Within r2SCAN+rVV10, a bilayer of α-In2Se3-type In2S3 (fourfold side down) on α-In2Se3-type In2S3 (fourfold side up) sliding from AcBbA BcCaB to AcBbA CaAbC stacking (sites labeled bottom to top, uppercase for anions and lowercase for cations) (remark: not checked against measurements; a layer's own planes slip at some shifts, so it may keep its form only by symmetry; a change to the β form may be easier than sliding) is found to have a potential energy barrier for sliding one layer over the other of 20.21 meV per unit cell and an energy barrier per unit area for interlayer sliding of 1.560 meV Å⁻².
La,Al-codoped polar orthorhombic (Pca2_1) HfO2 with La on 3.12% and Al on 3.12% of the cation sites and compensating vacancies on 1.56% of the O sites (no applied stress, one quasirandom Hf30LaAlO63 supercell, single-domain homogeneous reversal by way of the T phase (P4_2/nmc)) was studied in DFT (LDA) (remark: the same calculation in r2SCAN+rVV10 missed its lab check; the tetragonal structure is distorted; real films switch at far lower fields), where its intrinsic coercive field from the maximum slope of the switching path, forward equals 15.5 MV/cm and its Ec,int from the path's maximum slope, backward direction equals 11.0 MV/cm.